First-principles data

crystal & symmetry & theory & remark & result & measured \\
\hline
Sc3GeN2 & P63/mmc & r2SCAN & - & density 4.66 g/cc; signed distance to the hull of all other phases (positive above) 47 meV/atom; cohesive energy (E_coh) 5.96 eV atom⁻¹; total DOS at the Fermi energy 0.18 per eV per atom & - \\
Pnma YAlO3(100) on I-42d CuGaS2(110) & - & r2SCAN+rVV10 & - & ideal work of separation (W_sep) 1.37 J/m^2; shortest interfacial contact distance 1.90 Å; interface dipole -1.06 eV & - \\
cubic Nb3Ge(100)/orthorhombic GeAsSe(001) stack & - & r2SCAN+rVV10 & this method failed a lab check: work of separation & ideal work of separation (W_sep) 2.77 J/m^2 & - \\
Pnna BiTaO4(010) on I-42d AgInSe2(101) & - & r2SCAN+rVV10 with HSE06 band edges & - & barrier height for holes going from BiTaO4 to AgInSe2 -1.31 eV; barrier height for electrons going from AgInSe2 to BiTaO4 2.03 eV & - \\
monoclinic AlWO4(20-1)/tetragonal CuInSe2(101) stack & - & r2SCAN+rVV10 & - & ideal work of separation (W_sep) 0.775 J/m^2; shortest interfacial contact distance 2.25 Å; interface dipole 0.351 eV & - \\
beta-tin & - & r2SCAN & - & theoretical bandgap energy 0.00 eV & band gap 0 eV (a metal, no gap) \\
Fm-3m Ag(111) on Pmn21 Cu2CdSiSe4(010) & - & r2SCAN+rVV10 & this method failed a lab check: work of separation & ideal work of separation (W_sep) 0.819 J/m^2 & - \\
1L-antimonene on a NbS2 electrode & - & r2SCAN+rVV10 & - & unrelaxed work of separation W_sep 0.371 J/m^2; monolayer–substrate separation 3.04 Å; contact work function 6.25 eV; vacuum level (VL) shift due to the added sheet -1.34 eV & - \\
cubic SrS(100) with a hexagonal Ti(0001) overlayer, fit 2 & - & r2SCAN+rVV10 with HSE06 band edges & this method failed a lab check: a barrier's change between two metals on one substrate & Schottky barrier to the conduction band 0.0587 eV; Schottky barrier to the valence band 3.36 eV & - \\
HfB2 on a GaSb(110) substrate & - & r2SCAN with HSE06 band edges & this method failed a lab check: a barrier's change between two contacts on one III–V crystal; this method failed a lab check: a barrier's change between two nitrides or other such compounds on Si or Ge & Schottky barrier to the conduction band 0.385 eV; Schottky barrier to the valence band 0.153 eV & - \\
palmierite-type Ba3P2O8(0001) with a monoclinic NbAs2(001) overlayer & - & r2SCAN+rVV10 with HSE06 band edges & this method failed a lab check: a barrier's change between two metals on one substrate & Schottky barrier to the conduction band 2.03 eV; Schottky barrier to the valence band 5.03 eV & - \\
tetragonal Ba3SiO5(110) with a MAX-phase Zr2InN(0001) overlayer & - & r2SCAN+rVV10 with HSE06 band edges & this method failed a lab check: a barrier's change between two metals on one substrate & Schottky barrier to the conduction band 0.932 eV; Schottky barrier to the valence band 4.01 eV & - \\
TiO2(101) (I41/amd) with a monoclinic Cu6Sn5(100) overlayer & - & r2SCAN+rVV10 with HSE06 band edges & this method failed a lab check: a barrier's change between two metals on one substrate & Schottky barrier to the conduction band 0.228 eV; Schottky barrier to the valence band 3.36 eV & - \\
tetragonal Ca4Sb2O(001) with an orthorhombic CrB(010) overlayer & - & r2SCAN+rVV10 with HSE06 band edges & this method failed a lab check: a barrier's change between two metals on one substrate & Schottky barrier to the conduction band 0.339 eV; Schottky barrier to the valence band 1.03 eV & - \\
rhombohedral RbNdSe2(0001)/cubic InP(111)A stack, fit 2 & - & r2SCAN+rVV10 & - & ideal work of separation (W_sep) 0.354 J/m^2; shortest interfacial contact distance 3.44 Å; interface dipole -1.78 eV & - \\
trigonal SrSb2O6(10-12)/orthorhombic GeAsSe(001) interface & - & r2SCAN+rVV10 with HSE06 band edges & - & barrier height for holes going from SrSb2O6 to GeAsSe -2.29 eV; barrier height for electrons going from GeAsSe to SrSb2O6 0.287 eV & - \\
orthorhombic InSbS3(001)/cubic Na2S(111) interface & - & r2SCAN+rVV10 with HSE06 band edges & - & barrier height for holes going from InSbS3 to Na2S -0.234 eV; barrier height for electrons going from Na2S to InSbS3 -1.67 eV & - \\
orthorhombic CuSe2(010)/layered LiNbO2(0001) stack & - & r2SCAN+rVV10 & - & shortest interfacial contact distance 2.46 Å; interface dipole 3.56 eV & - \\
TiSi2O6 & C2/c & r2SCAN & - & density 3.17 g/cc; signed distance to the hull of all other phases (positive above) 24 meV/atom; cohesive energy (E_coh) 6.55 eV atom⁻¹ & - \\
fcc Cu(111)/low-BaSi2O5(100) stack & - & r2SCAN+rVV10 & this method failed a lab check: work of separation & ideal work of separation (W_sep) 0.360 J/m^2 & - \\
antifluorite Be2C(111)/SiC(111)B (F-43m) stack & - & r2SCAN+rVV10 & - & ideal work of separation (W_sep) 2.70 J/m^2; shortest interfacial contact distance 1.75 Å; interface dipole 0.133 eV & - \\
Cmcm FeAl6(001) on F-43m InP(110) & - & r2SCAN+rVV10 & - & shortest interfacial contact distance 2.31 Å; interface dipole -0.173 eV & - \\
cubic MgS(100)/monoclinic TaON(100) stack & - & r2SCAN+rVV10 & - & ideal work of separation (W_sep) 1.16 J/m^2; shortest interfacial contact distance 1.99 Å; interface dipole -1.43 eV & - \\
hexagonal AuSn(10-11)/hexagonal Ho(0001) stack & - & r2SCAN+rVV10 & - & ideal work of separation (W_sep) 3.02 J/m^2; shortest interfacial contact distance 2.81 Å; work function difference (AuSn minus Ho) 1.26 eV & - \\